First-principles data

calcium iridium gallium germanide Ca₃IrGa₃Ge₂ (No. 189) / r²SCAN / free-carrier plasma energy without interband screening: 3.74 eV / minimum Drude plasma frequency over polarization directions: 3.01 eV / lowest plasmon frequency: 14.20 eV / α_s (opaque sample): 49 % / luminous transmittance of a 10 nm thick film: 21 % / hyperbolic spectral bandwidth Δ(ħω): 0.00 eV
intermetallic MnPt₂Zn (No. 123) / r²SCAN / free-carrier plasma energy without interband screening: 5.20 eV / minimum Drude plasma frequency over polarization directions: 4.67 eV / −Re(ε)/Im(ε) at a wavelength of 633 nm: 0.22 / α_s (opaque sample): 38 % / luminous transmittance of a 10 nm thick film: 25 % / hyperbolic spectral bandwidth Δ(ħω): 0.00 eV
intermetallic SrScPd₂Al (No. 119) / r²SCAN / free-carrier plasma energy without interband screening: 3.85 eV / minimum Drude plasma frequency over polarization directions: 3.57 eV / lowest plasmon frequency: 11.82 eV / −Re(ε)/Im(ε) at a wavelength of 633 nm: 0.34 / α_s (opaque sample): 44 % / luminous transmittance of a 10 nm thick film: 36 %
intermetallic Pr₂MgNi₂ (No. 127) / r²SCAN / free-carrier plasma energy without interband screening: 3.26 eV / minimum Drude plasma frequency over polarization directions: 3.07 eV / lowest plasmon frequency: 12.60 eV / −Re(ε)/Im(ε) at a wavelength of 633 nm: 0.23 / α_s (opaque sample): 36 % / luminous transmittance of a 10 nm thick film: 21 %
intermetallic V₆RhIr (No. 200) / r²SCAN / free-carrier plasma energy without interband screening: 3.87 eV / lowest plasmon frequency: 10.80 eV / −Re(ε)/Im(ε) at a wavelength of 633 nm: 0.23 / α_s (opaque sample): 33 % / luminous transmittance of a 10 nm thick film: 12 % / interband ε_2 averaged over 800–2500 nm: 66
intermetallic MnNi₅ (No. 65) / r²SCAN / free-carrier plasma energy without interband screening: 5.52 eV / minimum Drude plasma frequency over polarization directions: 5.32 eV / lowest plasmon frequency: 11.58 eV / −Re(ε)/Im(ε) at a wavelength of 633 nm: 0.31 / α_s (opaque sample): 34 % / luminous transmittance of a 10 nm thick film: 19 %
intermetallic KPt₂Pb₂ (No. 12) / r²SCAN / free-carrier plasma energy without interband screening: 3.82 eV / minimum Drude plasma frequency over polarization directions: 2.99 eV / lowest plasmon frequency: 10.74 eV / −Re(ε)/Im(ε) at a wavelength of 633 nm: 0.29 / α_s (opaque sample): 43 % / luminous transmittance of a 10 nm thick film: 33 %
lanthanum palladium silicide La₂Pd₂Si (No. 15) / r²SCAN / free-carrier plasma energy without interband screening: 1.73 eV / minimum Drude plasma frequency over polarization directions: 1.17 eV / lowest plasmon frequency: 12.47 eV / α_s (opaque sample): 45 % / luminous transmittance of a 10 nm thick film: 25 % / hyperbolic spectral bandwidth Δ(ħω): 0.00 eV